When MoSi₂ growth on Si-terminated h-MoSi₂(10-11) by thermal ALD with sequential MoOCl₄ and SiH₂I₂ pulses (doses: 10 Pa for 2 s then 100 Pa for 10 s, with 5 s purges) is calculated with a mean-field microkinetic model on r²SCAN+rVV10//rev-vdW-DF2 (worse than guessing on published processes) (remark: this model missed its lab check; some by-products' volatility is assumed; saturation is unsure, as dense layers rebuild the surface; no growth of MoSi2; that may be false, as this functional puts deposition too far uphill; the amount may depend on the film's assumed reach), the net Mo growth per cycle (400 °C) is -0.037 atoms/nm² and the net Si growth per cycle (400 °C) is -0.073 atoms/nm². When thermal (non-plasma) ALD of Mo on Mo(110): Mo((CH₃)₃CN)2(N(CH₃)₂)2 → HI → H₂ (doses: 10 Pa for 2 s then 100 Pa for 10 s then 100 Pa for 10 s, with 5 s purges) is calculated with a mean-field microkinetic model on RPBE//rev-vdW-DF2 (worse than guessing on published processes) (remark: this model missed its lab check; the model has no sink for the precursor's carbon, so any that stays limits growth; no growth of Mo, with solid Mo2C favoured; that may be false, as this functional puts deposition too far uphill), the net Mo growth per cycle (300 °C) is 0.00 atoms/nm².